Computed values

Calculations on CaBi3Fe3TiO12 (R3) with r2SCAN yield a volume of 12.3 Å³ per atom.

With MACE-MPA-0 (machine-learned potential), we obtain for Ag₂MgC₂O₆ (R3̄, No. 148) an elastic constant C11 of 128.9 GPa, an elastic constant C12 of 44.51 GPa, an elastic constant C13 of 44.35 GPa, an elastic constant C33 of 65.70 GPa and an elastic constant C44 of -2.83 GPa.

With PET-MAD-S 1.6 (machine-learned potential), we obtain for FrKNaAs (P3̄m1, No. 164) (remark: doubtful: it relaxed to a cell whose proportions differ from the given one's by over 8%; without LO-TO splitting) a highest zone-center phonon frequency of 171 cm⁻¹.

With r2SCAN, we obtain for In₃AuAl₂Sb₆ (Pmm2, No. 25) a density of states within about 0.4 eV of the Fermi level of 0.343 states/eV per atom.